First-principles data

LDA gives a (11-20)-oriented surface of barium titanium selenide (BaTiSe<sub>3</sub>) (space group P3m1) (9.0 Å film) a CBM depth below vacuum of 3.39 eV.

r²SCAN gives tin-site indium (InSn) in U<sub>2</sub>Fe<sub>2</sub>Sn (space group P4/mbm) (25% In) (remark: doubtful: the average over energy may be far from the value at the Fermi level itself, and can even change the other way) a density of states N(E) averaged over approximately E<sub>F</sub> ± 0.4 eV of 1.166 states/eV per atom.

HSE gives calcium scandate (CaSc<sub>2</sub>O<sub>4</sub>) (space group I4<sub>1</sub>/amd) a calculated max. energy gap near E<sub>F</sub> of 5.561 eV and a calculated energy gap between occupied and unoccupied states of 5.561 eV.

r²SCAN gives a neutral nickel self-interstitial (Ni<sub>i</sub>) in Ni<sub>2</sub>Cu<sub>4</sub>Al<sub>9</sub> (space group P-3m1) (45-atom cell) a maximum atomic displacement in the host lattice of 2.848 angstrom.